Simulation summary

PdNi2Si3 (P4mm, no. 99) was studied in HSE06, where its N(E) within ~0.4 eV of E_F equals 0.231 states/eV per atom.